Calculated properties

(110)-oriented tetragonal Co2 Rh1 Sc3 surface (P4/mmm), film 8.8 angstroms in thickness by PBEsol -> electronic density of states near the Fermi level (within about 0.2 eV) 0.815 states/eV per atom, largest atomic spin magnetic moment 0.000 μB